{"formula": "Mg3Ta2NbPt6", "sg": "Cmmm", "xc": "DFT (LDA)", "E_f [eV atom⁻¹]": -0.8}
{"formula": "LuScIn4S8", "sg": "C2/m", "xc": "PET-OMAD-S (machine-learned potential)", "atomic volume [Å³ per atom]": 24}
{"formula": "Sc5InN6", "sg": "P2/m", "xc": "AM05", "remark": "doubtful: it includes the strain energy of another functional's geometry", "E_f [eV atom⁻¹]": -1.6}
{"formula": "CdIn2PbO6", "sg": "R3", "xc": "MACE-MPA-0 (machine-learned potential)", "E_f [eV atom⁻¹]": -1.4}
{"formula": "ordered TaW0.5Mo1.5", "sg": "P4/mmm", "xc": "LDA+SOC", "electronic density of states near the Fermi level (within about 0.2 eV) [states/eV per atom]": 0.489}
{"formula": "Ag2SbOF5", "sg": "Imm2", "xc": "DFT-HSE06", "electron band mass [m_0]": 0.56}
{"formula": "PdAg5", "sg": "Cmmm", "case": "biaxially strained by +2.4% in the (100) plane, cell otherwise fixed", "xc": "DFT-HSE06", "remark": "without LO-TO splitting", "top zone-centre optical mode [cm-1]": 143}
{"formula": "CaCu4As2", "sg": "R-3m", "case": "+4.5% shear strain between [0001] and [1-100]", "xc": "DFT-r2SCAN", "electronic density of states near the Fermi level (within about 0.2 eV) [states/eV per atom]": 0.184, "ΔE vs. the undeformed cell [meV atom⁻¹]": 2.237, "shear stress [GPa]": 1.030}
{"formula": "La2AsTe", "sg": "P4/mmm", "xc": "PET-OMAD-S (machine-learned potential)", "remark": "without LO-TO splitting", "top zone-centre optical mode [cm-1]": 164}
{"formula": "LiInSSe", "sg": "I212121", "xc": "DFT-r2SCAN", "low-frequency dielectric constant": 8}
{"formula": "YInSe3", "sg": "Pnma", "xc": "DFT-HSE06", "computed minimum direct band gap [eV]": 1.706}
{"formula": "TaWNb2C4", "sg": "P3m1", "xc": "DFT-r2SCAN", "ab-plane electron-phonon resistivity at 300 K [μΩ cm]": 50.21, "c-axis ρ_e-ph at 300 K [μΩ cm]": 237.2, "electron-phonon coupling constant λ": 1.270, "electron mean free path λ (300 K) [nm]": 1.551}